Simulation summary

Ca2PtAu5Al4 (Cmmm, no. 65) / r2SCAN meta-GGA (remark: doubtful: the cell and its end members may not have kept one structure) / excess enthalpy over a mechanical mixture of P6/mmm CaPt3Al2 and P6/mmm CaAu3Al2: 7.986 meV atom⁻¹